{"formula": "C10H12O3", "sg": "P21, monoclinic", "xc": "r2SCAN+rVV10", "pressure derivative of the band gap [meV/GPa]": -129, "calculated volume deformation potential of the band gap aV [eV]": 1.77, "calculated hydrostatic deformation potential of the lowest direct gap (dE/d ln V) [eV]": -0.02, "hydrostatic bulk modulus [GPa]": 13.7}
{"formula": "ordered Sr0.2Ca0.8S", "sg": "C2/m, monoclinic", "xc": "DFT (r2SCAN)", "pressure derivative of the band gap [meV/GPa]": -37.9, "calculated volume deformation potential of the band gap aV [eV]": 2.24, "calculated hydrostatic deformation potential of the lowest direct gap (dE/d ln V) [eV]": 1.36, "hydrostatic bulk modulus [GPa]": 59.1}